DFT results

compound & theory & breaking C-H bond distance at the TS [Å] & hydrogen-oxygen distance in the activated complex (bond being formed) [Å] & modulus of the imaginary harmonic frequency of the transition structure on a rigid slab [cm-1] & net atomic Bader charges summed over the adsorbate in the transition state [e] & ZPE(TS) − ZPE(reactant state) [eV] \\
\hline
the reaction CH3NC(CH3)NCH2* + O* → CH3NC(CH3)NCH* + OH* on Ru(10-15) & rev-vdW-DF2 & 1.49 & 1.18 & 1258 & -1.20 & -0.17 \\